Computed values

Formula, Space group, Case, Functional, Remark, Result
Hg3Ca, P63/mmc, r2SCAN structure, r2SCAN + spin-orbit coupling + Boltzmann transport with a constant mean free path, the same calculation in r2SCAN missed its lab check; a component's sign depends on the scattering that is assumed, "ordinary RH at 295 K (H ∥ a, low-field limit, negative if electron-like) -3.67 ×10⁻¹⁰ m³/C; ordinary Hall coefficient R0 in the low-field limit (T = 295 K, H ∥ c, negative for electrons) 0.768 ×10⁻¹⁰ m³/C; orientationally averaged weak-field ordinary Hall coefficient at 295 K -2.19 ×10⁻¹⁰ m³/C"
4H-SiC, P63mc, "Si antisite on the C site (SiC), in its lowest form at each charge", HSE06, not checked against measurements, E(+1/0) - E_VBM 0.38 eV; pressure coefficient of the (+1/0) transition level relative to the valence band maximum 6 meV/GPa; ∂(E_CBM − ε(+1/0))/∂P -4 meV/GPa
Si, Fd-3m, "in shear on (111) along [-1-12], other stresses relaxed", PBEsol, past the first instability in r2SCAN, Cauchy shear stress at 24.5% shear strain 10.7 GPa; Cauchy shear stress at 25.4% shear strain 10.4 GPa; Cauchy shear stress at 26.2% shear strain 9.89 GPa; Cauchy shear stress at 28% shear strain 8.63 GPa
gas-phase dissociation SiMe(NH2)2 → Si(NH2)2 + CH3, -, -, CCSD(T)//ωB97X-D3(BJ), not checked against measurements, bond cleavage energy at 0 K 1.59 eV